DFT results

LAK on r2SCAN geometries run on low-density amorphous InGaZnO4 (5.53 g/cm³), Zn atom (bonded to 4 O; 3.28 Å from the defect) at an O vacancy (charge 0; the missing O was bonded to 2 In and 1 Ga; nearest metals In at 1.5 Å, In at 2.0 Å, Ga at 2.9 Å, Ga at 3.2 Å and In at 3.2 Å) (remark: such values missed their lab check; a learned potential made the glass; the sign means little, as η is near 1) finished: quadrupole coupling C_Q of ⁶⁷Zn = 46.1 MHz